First-principles data

1. fluorine incorporated in place of oxygen in an amorphous InGaZnO4 network quenched at 270 kelvin per picosecond, on a fourfold-coordinated O site with Zn (1.87, 1.98 Å) and In (2.08, 2.22 Å) neighbors in the defect-free host: HISS (remark: a learned potential made the glass; not checked against measurements; one site in one model; one of its charges may have a lower form; includes a lasting rearrangement of the glass) Ec − ε(+/-) -0.79 eV
2. interstitial oxygen in amorphous In2O3, site hosting a peroxo group at defect charge 0, one O bound to two In (2.15, 2.40 Å) and the other to three In (2.20, 2.23, 2.26 Å): DD-PBE0 (remark: a learned potential made the glass; not checked against measurements, and a related check on crystals missed; a single hole may be bound too weakly; one site in one model; a lower form of another sort isn't counted) Ec − ε(-/2-) 1.42 eV, ε(-/2-) − Ev 1.11 eV
3. isolated Ge adatom on an unsupported hBN monolayer: HSE06 (remark: the conduction band edge is a weakly bound state; such values missed their lab check) Ec − ε(2+/+) 6.97 eV, Ec − ε(+/0) 4.45 eV, Ec − ε(0/-) 0.70 eV
4. O vacancy in amorphous In–Nb–O with a cation ratio In:Nb of 5:1, averaged over sites: HSE06 (remark: a learned potential made the glass; not checked against measurements; the RPA puts such levels lower in energy; single trapped electrons weren't searched, and may be lower in hybrids; at some sites another trap is over 1 eV lower) thermodynamic +2/0 transition level measured down from the CBM, both charges on a single site -0.15 eV
5. O_i in a-In-Zn-O (In:Zn = 1:1), at a site where it rests at charge 0 as a peroxide ion, with O bonded to Zn at 1.99 Å, In at 2.13 Å, Zn at 2.46 Å, and O bonded to Zn at 1.94 Å, In at 2.42 Å: HSE06 (remark: a learned potential made the glass; not checked against measurements, and a related check on crystals missed; a single hole may be bound too weakly; one site in one model; a lower form of another sort isn't counted) Ec − ε(0/-) 0.43 eV, ε(0/-) − Ev 1.45 eV
6. N_O in amorphous Ga-Zn oxide (Ga:Zn = 1:2), on a fourfold-coordinated O site with Ga (1.89, 1.95 Å) and Zn (2.09, 2.15 Å) neighbors in the defect-free host: HSE06 (remark: a learned potential made the glass; not checked against measurements, and a related check on crystals missed; the RPA puts such levels lower in energy; one site in one model; may include the glass's own relaxation) Ec − ε(+/-) 0.91 eV
7. O vacancy in amorphous In–Ga–Zn–O with a cation ratio In:Ga:Zn of 3:1:2, averaged over sites: DD-PBE0 (remark: a learned potential made the glass; not checked against measurements; leaves out sites that trap nothing, so probably too deep for the whole film; some of its traps are shallow in r2SCAN, and may ionise in a larger cell) (+2/0) charge transition level below the conduction band minimum, after any downhill hop in each charge state -0.17 eV
8. Cl occupying the oxygen site in a-Ga2O3, O site, originally CN = 3 with r(O–Ga) = 1.90, 1.90, 1.98 Å: HSE06 (relaxed in HSE06) (remark: a learned potential made the glass; not checked against measurements; one site in one model; one of its charges may have a lower form) Ec − ε(+/-) -0.23 eV
9. ordered Ge0.25Si0.75 [P-4m2], Ag at the Ge position (Ag_Ge), atomically ordered alloy: DD-RSH-CAM (remark: less sure for a partly filled d or f shell; this method missed its lab check) Ec − ε(0/-) 0.29 eV
10. rhombohedral MoS2, Cl at the S position (Cl_S), Wyckoff 3a site, 3-fold coordinated by Mo, mean neighbour distance 2.40 Å: HSE06 (remark: a charge may not be stable; this method missed its lab check) Ec − ε(0/-) 0.01 eV